A defect pair of a substitutional Hf impurity at the Al site and a substitutional Y impurity at the Al site in wurtzite aluminium nitride (P6_3mc) (charge -1, spin 1, about Cs symmetry, nucleus: Al with 4 N at 1.86 to 1.93 Å, 3.05 Å from the atom with the most spin) was studied in HSE, where its quadrupole coupling eQVzz/h of ²⁷Al equals -3.13 MHz, its field-gradient asymmetry η equals 0.40, its net spin on the atom (in its Voronoi cell) equals 0.014 electrons, its net s spin on the atom (in its PAW sphere) equals 0.004 electrons, its net p spin on the atom (in its PAW sphere) equals 0.003 electrons and its net d spin on the atom (in its PAW sphere) equals 0.003 electrons.

Within HSE, a defect pair of a substitutional C impurity at the Al site and a substitutional F impurity at the O site in alpha-aluminium oxide (charge +3, spin 1/2, about C1 symmetry, nucleus: Al with 5 O at 1.80 to 1.92 Å, 1.9 Å from the atom with the most spin) is found to have a quadrupole coupling eQVzz/h of ²⁷Al of -5.57 MHz, a field-gradient asymmetry η of 0.85, a net spin on the atom (in its Voronoi cell) of -0.004 electrons, a net s spin on the atom (in its PAW sphere) of -0.002 electrons and a net p spin on the atom (in its PAW sphere) of -0.004 electrons.

Within PBEsol on HSE06 geometries, a defect pair of a substitutional Al impurity at the Zr site and an O-site vacancy in ordered Hf0.5Zr0.5O2 (Pc) (polar orthorhombic phase, Hf and Zr in alternate (001) planes, charge 0, spin 1/2, on the O site with 2 Hf and 2 Zr at a mean 2.19 Å, about C1 symmetry, nucleus: Al with 6 O at 1.90 to 2.14 Å, part of the defect, 3.8 Å from the atom with the most spin) is found to have a quadrupole coupling eQVzz/h of ²⁷Al of -4.12 MHz and a net spin on the atom (in its Voronoi cell) of 0.003 electrons.